tetragonal Na2HgO2(001) deposited on kesterite-type Cu2ZnSnS4(001) | r²SCAN+rVV10 | work of separation per unit area 0.736 J/m^2 | shortest nearest-neighbor distance across the interface 2.05 Å
face-centered cubic Pt(111) deposited on normal spinel MgIn2S4(100), lattice match 2 | r²SCAN+rVV10 | shortest nearest-neighbor distance across the interface 2.22 Å | interface dipole 0.109 eV
Imma Zn2SnO4(100) [spinel (110)] on F-43m GaN(110) | r²SCAN+rVV10 | work of separation per unit area 1.92 J/m^2 | shortest nearest-neighbor distance across the interface 1.87 Å | interface dipole 0.512 eV
TaN(10-10) (P-6m2) deposited on monoclinic As2Te3(100) | r²SCAN+rVV10 | shortest nearest-neighbor distance across the interface 3.01 Å | interface dipole 0.769 eV
hexagonal MoS2(0001) deposited on trigonal BaMg2Sb2(0001) | r²SCAN+rVV10 | work of separation per unit area 0.441 J/m^2 | shortest nearest-neighbor distance across the interface 2.76 Å | interface dipole 0.354 eV
tetragonal NbTe4(100) deposited on hexagonal YCu5(10-10) | r²SCAN+rVV10 | work of separation per unit area 1.80 J/m^2 | shortest nearest-neighbor distance across the interface 2.43 Å | contact potential difference Φ(film) − Φ(substrate) 1.23 eV
Mg on InAlAs2(001) | r²SCAN with HSE06 band edges (remark: this method failed a lab check: a barrier's change between two contacts on one III–V crystal; this method failed a lab check: a barrier's change between two nitrides or other such compounds on Si or Ge) | n-type Schottky barrier height 0.238 eV | p-type Schottky barrier height 1.12 eV
P-3m1 MgAl2C2(10-11) on P63mc CdS(10-10) | r²SCAN+rVV10 with HSE06 band edges | valence band discontinuity ΔEv (positive if higher in the film) 1.63 eV | conduction band discontinuity ΔEc (positive if higher in the film) 1.96 eV
Hf3Si2 on Ge(110) | r2SCAN | areal energy density of the interface 0.991 J/m^2
MnNi5 [Cmmm], compare: mixture | PBEsol | V_PBEsol 10.65 Å³ per atom | formation energy calculated with the PBEsol functional -0.039 eV per atom | maximum atomic moment m_max at the PBEsol level 2.96 Bohr magnetons
PtSe2 on PtTeSe | r²SCAN+rVV10 | E_bind 15.5 meV Å⁻² | separation between the two sheets 3.33 Å | interface dipole -0.108 eV
tetragonal AlInAs2(100) [zincblende (110)] deposited on cubic antiperovskite Sr3BiN(110) | r²SCAN+rVV10 | work of separation per unit area 0.676 J/m^2 | shortest nearest-neighbor distance across the interface 2.87 Å | interface dipole 2.43 eV
tetragonal TaMoN(001) deposited on body-centered cubic V(100) | r²SCAN+rVV10 | work of separation per unit area 4.62 J/m^2 | shortest nearest-neighbor distance across the interface 1.99 Å | contact potential difference Φ(film) − Φ(substrate) -1.21 eV
tetragonal BiOCl(001) deposited on orthorhombic Ag2SO4(011) | r²SCAN+rVV10 | work of separation per unit area 0.425 J/m^2 | shortest nearest-neighbor distance across the interface 2.74 Å | interface dipole -0.422 eV
SiO2(101) (I-42d)/rhombohedral RbPrSe2(10-14) interface | r²SCAN+rVV10 with HSE06 band edges (remark: 4f levels left out) | valence band discontinuity ΔEv (positive if higher in the film) -3.16 eV | conduction band discontinuity ΔEc (positive if higher in the film) 2.15 eV
monoclinic InGa3N4(010) [wurtzite (11-20)] deposited on hexagonal GaN(11-20) | r²SCAN+rVV10 | work of separation per unit area 4.22 J/m^2 | shortest nearest-neighbor distance across the interface 1.91 Å | interface dipole -0.275 eV